With DFT-r2SCAN, we obtain for Zr<sub>4</sub>TiN<sub>5</sub> (space group I4/m, #87) a DOS near E<sub>F</sub> (about ±0.2 eV) of 0.390 states/eV per atom.

With rev-vdW-DF2, we obtain for the SrCa<sub>2</sub>Au<sub>3</sub> (101) surface (space group P4/mmm, #123) (13.8 Å thick layer) a DOS near E<sub>F</sub> (about ±0.2 eV) of 0.677 states/eV per atom.

Calculations on the Hf<sub>5</sub>Se<sub>4</sub> (110) surface (space group I4/m, #87) (21.9 Å thick layer) with DFT-r2SCAN yield a DOS near E<sub>F</sub> (about ±0.2 eV) of 0.469 states/eV per atom.

Calculations on the IrCo<sub>2</sub>Ni (11-20) surface (space group P-6m2, #187) (7.8 Å thick layer) with HSE03 yield a DOS near E<sub>F</sub> (about ±0.2 eV) of 0.293 states/eV per atom, a spin polarisation near the Fermi level of -8.09 % and a maximum site-projected spin moment of 2.258 Bohr magnetons.

Calculations on the NbTi<sub>2</sub>C<sub>3</sub> (11-20) surface (space group P-3m1, #164) (9.2 Å thick layer) with HSEsol yield a DOS near E<sub>F</sub> (about ±0.2 eV) of 0.259 states/eV per atom.

With DFT-PBEsol, we obtain for the CoAuCu<sub>4</sub>Sn<sub>6</sub> (10-10) surface (space group P-3m1, #164) (3.5 Å thick layer) a DOS near E<sub>F</sub> (about ±0.2 eV) of 0.723 states/eV per atom and a spin polarisation near the Fermi level of -22.44 %.

Calculations on a nanosheet of Zr<sub>2</sub>TiPdTe<sub>8</sub> (space group Pm, #6) (layer count 1) with r2SCAN+rVV10 yield a DOS near E<sub>F</sub> (about ±0.2 eV) of 0.283 states/eV per atom.

Calculations on the Mn<sub>2</sub>Pd<sub>6</sub>Ag (001) surface (space group C2/m, #12) (7.8 Å thick layer) with DFT-r2SCAN (remark: not the ground state) yield a DOS near E<sub>F</sub> (about ±0.2 eV) of 0.577 states/eV per atom, a spin polarisation near the Fermi level of -26.11 % and a maximum site-projected spin moment of 4.337 Bohr magnetons.